Computed values

## AlH3(N(CH3)3) adsorbed on Al/Sc-terminated Al3Sc(111) precovered with 2.5 Me-amd per nm², 2.03 nm² cell, Me-amd: N,N'-dimethylacetamidinate
rev-vdW-DF2 results
remark: the layer rearranges into a higher form than its reference, and a lower one may exist; it may split as it lands
longest Al-H bond length in the adsorbate: 1.73 angstrom